formula, system, theory, remark, mean energy of the minority-spin Mn d level in the conduction band (above the valence band edge) [eV], bottom of the minority-spin Mn d level in the conduction band (above the valence band edge) [eV], top of the minority-spin Mn d level in the conduction band (above the valence band edge) [eV], filling of the minority-spin Mn d level in the conduction band [%], share on Mn of the minority-spin Mn d level in the conduction band [%]
InGaZnO₄ in the R3m structure with 11.1% Mn occupancy of the Ga positions (dopant density 1.4×10²¹ cm⁻³), "crystal with Ga and Zn in separate layers, periodic array of neutral dopants, at the undoped r2SCAN lattice, no spin-orbit coupling", LAK on r2SCAN geometries, not checked against measurements; the valence band edge is ill-defined, 4.29, 3.97, 5.50, 0.0, 75